{"compound": "a 6-atom Pt cluster on bare rutile TiO2(110)", "system": "lowest flat-lying form", "method": "r²SCAN+rVV10", "remark": "depends on the slab's thickness", "shortest Pt-Pt distance in the cluster [Å]": 2.38, "d_min(O_surf) [Å]": 2.19, "sum of the Bader charges of the cluster atoms [e]": 0.49, "sum of the Hirshfeld spin moments of the cluster atoms [μB]": 0.0, "metal–support adhesion energy of the whole cluster, with the free cluster held in its adsorbed shape (positive if bound) [eV]": 6.85}
{"compound": "a 3-atom Pt cluster on monolayer 1T-PtSe2", "system": "lowest flat-lying form", "method": "r²SCAN+rVV10", "shortest Pt-Pt distance in the cluster [Å]": 2.63, "d_min(Se_surf) [Å]": 2.35, "sum of the Bader charges of the cluster atoms [e]": -0.26, "sum of the Hirshfeld spin moments of the cluster atoms [μB]": 0.0, "metal–support adhesion energy of the whole cluster, with the free cluster held in its adsorbed shape (positive if bound) [eV]": 5.04}